{"formula": "hydroxylated hexagonal La2O3(0001) with a surface OH concentration of 10.0 × 10¹⁴ cm⁻²", "case": "Ta atom (in C12H29N3Ta; bonded to 3 N, and to 2 O of the surface) of the adsorbed product of the step O-H* + Ta(NtBu)(NEt2)3 → O-Ta(NtBu)(NEt2)2* + HNEt2, adsorbate coverage of 0.83 per nm²", "xc": "HSE06 ΔSCF on r2SCAN+rVV10 geometries", "remark": "not checked against measurements; one of several forms of this termination; the surface is metastable, as it has a lower form; the product may have lower forms; a little less sure, as it converged slowly; less sure for a transition metal in a compound", "core-level Ta 4f7/2 binding-energy shift (relative to Ta bonded to 4 N in gaseous Ta(NtBu)(NEt2)3) [eV]": -1.06}
{"formula": "clean, distorted cubic TaN(100) surface", "case": "surface Ta atom (bonded to 4 N, and to C of the adsorbate; 0.7 Å below the adsorbate-free surface's top heavy atom; one of 2 alike) beside reacted CF (split into C (on N and Ta) and F (on Ta)), adsorbate coverage of 0.65 per nm²", "xc": "PBEsol ΔSCF on r2SCAN+rVV10 geometries", "remark": "its lab check passed, but had no case like this; the thin slab distorts; the surface is metastable, as it has a lower form; the slab is probably too thin, so it may be 0.4 eV off; other products may be lower", "EB(Ta 4f7/2) − EB(substrate Ta 4f7/2) [eV]": -0.44}
{"formula": "amorphous Ta2O5 with a surface OH density of 4.7 nm⁻²", "case": "Ta atom (in C8H19N2Ta; bonded to 2 N, and to 2 O of the surface) of the adsorbed product of the step O-H* + O-Ta(NtBu)(NEt2)2* → (O)2Ta(NtBu)(NEt2)* + HNEt2 (earlier: Ta(NtBu)(NEt2)3 binds at O-H and loses NEt2 as HNEt2), adsorbate coverage of 0.79 per nm²", "xc": "HSE06 ΔSCF on r2SCAN+rVV10 geometries", "remark": "its lab check passed, but had no case like this; one small patch, and a learned potential made the glass; the surface is metastable, as it has a lower form; the product may have lower forms; less sure for a transition metal in a compound", "EB(Ta 4f7/2) − EB(substrate Ta 4f7/2) [eV]": -2.31}
{"formula": "bare Pt(111)", "case": "Ta atom (in Cl4Ta; bonded to 4 Cl, and to 3 Pt of the surface) of the adsorbed product of the step TaCl5 → TaCl4* + Cl*, coverage 0.94 per nm²", "xc": "RPBE ΔSCF on r2SCAN+rVV10 geometries", "remark": "not checked against measurements; the program warned about the relaxation's electronic state; the product may have lower forms; less sure for a transition metal in a compound", "shift in Ta 4f7/2 core ionisation energy (binding energy plus adsorbate-free surface work function) relative to tantalum attached to 5 Cl in TaCl5 gas [eV]": -3.29}